Computed values

DFT (r2SCAN) gives kosnarite (KZr2(PO4)3) (300 K) a four phonon percent of heat carrying phonons scattering of 18 and a tunnelling percent of conductivity of 44.